DFT results

NaMn7O12 (Im-3, No. 204) was studied in r²SCAN+U, where its shear modulus μ equals 84 GPa and its Young's modulus of elasticity equals 222 GPa.